According to r2SCAN, tetragonal NbRu2Au [P4/mmm] has an imaginary part of the interband dielectric function at 3 eV of 32 and an imaginary part of the interband dielectric function at 5 eV of 7.8. At the r2SCAN level, cubic AuAs2 [Pa-3] shows an imaginary part of the interband dielectric function at 0.5 eV of 45, an imaginary part of the interband dielectric function at 0.75 eV of 36, an imaginary part of the interband dielectric function at 1 eV of 21, an imaginary part of the interband dielectric function at 1.25 eV of 20, an imaginary part of the interband dielectric function at 1.5 eV of 21 and an imaginary part of the interband dielectric function at 2 eV of 26. At the r2SCAN level, orthorhombic PrPd2Ga [Pnma] shows an imaginary part of the interband dielectric function at 0.5 eV of 69, an imaginary part of the interband dielectric function at 0.75 eV of 42, an imaginary part of the interband dielectric function at 1 eV of 33, an imaginary part of the interband dielectric function at 1.25 eV of 23, an imaginary part of the interband dielectric function at 1.5 eV of 27 and an imaginary part of the interband dielectric function at 2 eV of 17. According to r2SCAN, tetragonal Y4Ag3Au [P4/mmm] has an imaginary part of the interband dielectric function at 0.5 eV of 56, an imaginary part of the interband dielectric function at 0.75 eV of 52, an imaginary part of the interband dielectric function at 1 eV of 24, an imaginary part of the interband dielectric function at 1.25 eV of 10, an imaginary part of the interband dielectric function at 1.5 eV of 6.4 and an imaginary part of the interband dielectric function at 2 eV of 5.6. At the r2SCAN level, orthorhombic BaSr2Zn4 [Immm] shows an imaginary part of the interband dielectric function at 3 eV of 3.3 and an imaginary part of the interband dielectric function at 5 eV of 3.1. At the r2SCAN level, orthorhombic Ba2Pt9Al16 [Immm] shows an imaginary part of the interband dielectric function at 3 eV of 10 and an imaginary part of the interband dielectric function at 5 eV of 7.2. At the r2SCAN level, tetragonal YPdCuGa2 [I-4m2] shows an imaginary part of the interband dielectric function at 3 eV of 6.7 and an imaginary part of the interband dielectric function at 5 eV of 9.2. According to r2SCAN, orthorhombic Mg2Zn3Ga4 [Fmmm] has an imaginary part of the interband dielectric function at 3 eV of 8.4 and an imaginary part of the interband dielectric function at 5 eV of 1.6. According to r2SCAN, tetragonal SrMgIn6 [P4/mmm] has an imaginary part of the interband dielectric function at 3 eV of 9.9 and an imaginary part of the interband dielectric function at 5 eV of 2.8. At the r2SCAN level, hexagonal La3Pd2In3 [P-62m] shows an imaginary part of the interband dielectric function at 0.5 eV of 59, an imaginary part of the interband dielectric function at 0.75 eV of 40, an imaginary part of the interband dielectric function at 1 eV of 40, an imaginary part of the interband dielectric function at 1.25 eV of 35, an imaginary part of the interband dielectric function at 1.5 eV of 26 and an imaginary part of the interband dielectric function at 2 eV of 14. At the r2SCAN level, monoclinic La2PdAl2 [C2/m] shows an imaginary part of the interband dielectric function at 3 eV of 9.2 and an imaginary part of the interband dielectric function at 5 eV of 7.2. According to r2SCAN, hexagonal CaMg3Rh2 [P6/mmm] has an imaginary part of the interband dielectric function at 0.5 eV of 28, an imaginary part of the interband dielectric function at 0.75 eV of 45, an imaginary part of the interband dielectric function at 1 eV of 34, an imaginary part of the interband dielectric function at 1.25 eV of 16, an imaginary part of the interband dielectric function at 1.5 eV of 17 and an imaginary part of the interband dielectric function at 2 eV of 12. According to r2SCAN, Ca3Pd4Sn4 [Immm] has an imaginary part of the interband dielectric function at 0.5 eV of 51, an imaginary part of the interband dielectric function at 0.75 eV of 48, an imaginary part of the interband dielectric function at 1 eV of 34, an imaginary part of the interband dielectric function at 1.25 eV of 19, an imaginary part of the interband dielectric function at 1.5 eV of 13 and an imaginary part of the interband dielectric function at 2 eV of 7.5. At the r2SCAN level, tetragonal HfAuIn2 [P4/mmm] shows an imaginary part of the interband dielectric function at 3 eV of 16 and an imaginary part of the interband dielectric function at 5 eV of 11. At the r2SCAN level, tetragonal Au4ZnBi [P4/mmm] shows an imaginary part of the interband dielectric function at 3 eV of 7.9 and an imaginary part of the interband dielectric function at 5 eV of 5.2. According to r2SCAN, hexagonal Au7Al3 [P6_3mc] has an imaginary part of the interband dielectric function at 3 eV of 11 and an imaginary part of the interband dielectric function at 5 eV of 4.6.